gas-phase dissociative electron attachment e⁻ + GaMe2(NHtBu) → GaMe2 + NHtBu⁻ | PBE0-D3(BJ)//ωB97X-D3(BJ) (remark: not checked against measurements) | thermochemical threshold energy at 0 K 2.94 eV
the gas-phase dissociation TeO2⁻ → TeO + O⁻ | ωB97M-V//ωB97X-D3(BJ) (remark: not checked against measurements; unsure, as CCSD(T) disagrees) | dissociation energy at 0 K 4.41 eV
clean molybdenum (110) surface, MoO2Cl2 adsorbed on a full inhibitor layer of chlorotrimethylsilane (bound by SiMe3Cl → SiC3H9* + Cl*; 2.0 per nm²), slab cell with a surface area of 1.54 nm² | r²SCAN+rVV10 (remark: not checked against measurements; the inhibitors move aside, over an unknown barrier) | molecular adsorption energy (negative if bound) -4.15 eV
α-quartz SiO$_{2}$, Cr at the Si position, charge -1, spin 3/2, about C2 symmetry, nucleus: Si with 4 O at 1.57 to 1.63 Å, 3.2 Å from the atom with the most spin, mean of 2 alike | HSE | net spin on the atom (in its Voronoi cell) 0.008 electrons | net s spin on the atom (in its PAW sphere) 0.003 electrons | net p spin on the atom (in its PAW sphere) 0.004 electrons | net d spin on the atom (in its PAW sphere) 0.002 electrons
the reaction Ir(acac)3(g) + 6 HCHO(g) → Ir(s) + 9/2 C2H4(g) + 12 CO(g) + 15/2 H2(g), acac: acetylacetonate | r²SCAN+rVV10//rev-vdW-DF2 (remark: this method missed its lab check, putting depositions too far uphill) | electronic reaction energy 13.64 eV | reaction free energy with each gas at 1 bar (200 °C) -0.36 eV | reaction free energy with each gas at 1 bar (300 °C) -2.82 eV | reaction free energy with each gas at 1 bar (400 °C) -5.29 eV
reaction 2 Ru(C6H6)(chd)(g) + 3 SiH4(g) → Ru2Si3(s) + 2 C6H6(g) + 6 C2H2(g) + 8 H2(g), chd: 1,3-cyclohexadiene | ωB97M-V with measured sublimation enthalpies and rev-vdW-DF2's formation energy of the solid (remark: this method missed its lab check) | reaction enthalpy at 298 K 6.69 eV
GaP, Hf at the Ga position, +1 charge state, excluding phonon scattering by free carriers | HSE06 (partly with r²SCAN force constants) + T-matrix and Boltzmann transport (remark: the same calculation in r2SCAN missed its lab check on dopants that give free carriers; the defect's scattering is probably a little low; from a small supercell, whose images affect the defect strongly) | threshold defect concentration (lowering the lattice thermal conductivity at 300 K by 10%) 6.6e+17 cm⁻³ | threshold defect concentration (lowering the lattice thermal conductivity at 300 K by 50%) 1.7e+19 cm⁻³
the reaction RhCl(CO)2* + AlH2* → Rh(CO)2* + AlH2Cl* on Al/Rh-terminated RhAl(110) | rev-vdW-DF2 (remark: the saddle is only one stage's, and another may be higher; DFT didn't follow the whole path; the saddle is mainly another motion than the bond's breaking) | Rh-Cl distance in the transition state (breaking bond) 3.69 Å | Cl-Al distance in the transition state (forming bond) 2.28 Å | magnitude of the transition state's imaginary frequency (rigid slab) 16 cm-1 | net Bader charge on the adsorbate in the transition state -0.30 e | zero-point correction to the forward barrier 0.00 eV